With GFN1-xTB (tight binding), we obtain for C (space group Fd$\bar{3}$m, #227) ((001) plane strained biaxially by +1.6%, remaining dimensions unchanged) a strain energy of 11.43 meV/atom and a mean in-plane stress (negative in compression) of 19.93 GPa.
Calculations on AlBN$_{2}$ (space group R3m, #160) (-1.5% equibiaxial strain in (0001)) with PET-OMat-S (machine-learned potential) yield a strain energy of 7.436 meV/atom and a mean in-plane stress (negative in compression) of -9.695 GPa.
Calculations on tetragonal rutile SnO$_{2}$ (+3% equibiaxial strain in (001)) with revPBE+D3(BJ) yield a strain energy of 16.40 meV/atom and a mean in-plane stress (negative in compression) of 6.535 GPa.
Calculations on zinc-blende GaAs (space group F-43m) (+1.5% uniaxial strain along [001]) with PET-OMAD-S+D3(BJ) (machine-learned potential) yield a strain energy of 1.084 meV/atom and a σ$_{uniaxial}$ (tensile > 0) of 1.060 GPa.